First-principles data

compound & symmetry & method & reflectance dip wavelength [nm] & R at the reflectance dip [%] \\
\hline
InNi2Sc & #194 & r2SCAN & 420 & 44 \\
Ni2Ca3Ge4 & #12 & r2SCAN & 440 & 38 \\
CuNiSrBa & #160 & r2SCAN+rVV10 & 670 & 44 \\
Mo7V5 & #12 & r2SCAN & 400 & 55 \\
Al2HgLi8 & #166 & r2SCAN & 470 & 21 \\
Ga2ScLa & #225 & r2SCAN & 460 & 52 \\
La2SiTe & #166 & r2SCAN+rVV10 & 630 & 29 \\
ordered HfPdAuIn0.5Al0.5 & #115 & r2SCAN & 400 & 38 \\
AuCu5La6 & #71 & r2SCAN & 720 & 51 \\
Zr2NiPdCu2Al2 & P-4m2 & r2SCAN & 560 & 39 \\
Ni2TaGa & P63/mmc & r2SCAN & 420 & 50 \\
AlY2Sb & #38 & r2SCAN+rVV10 & 570 & 37 \\
CuMg2Se3 & P63/mcm & r2SCAN & 530 & 9 \\
Cu3Au-type Ir3Pa & - & r2SCAN & 410 & 44 \\
Al8YCa3 & #160 & r2SCAN & 690 & 52 \\
Ti2Zr2N3 & #12 & r2SCAN & 650 & 51 \\